| Crystal | Symmetry | Theory | Result |
|---|---|---|---|
| Ti3Sb4 | I4/mmm | vdW-DF3-opt1 | N(E) within ~0.2 eV of E_F 0.768 states/eV per atom |
| RuCo6Ni2 | Immm | MACE-MPA-0 (machine-learned potential) | heat of formation 0.1 eV atom⁻¹ |